DFT results

## YLuTa2O8 (space group P2)
HSEsol results
theoretical width of the largest electronic gap close to EF: 5.583 eV
theoretical HOMO-LUMO gap: 5.583 eV

## Ge4STe3 (space group Cm)
HSEsol results
theoretical width of the largest electronic gap close to EF: 0.500 eV
theoretical HOMO-LUMO gap: 0.500 eV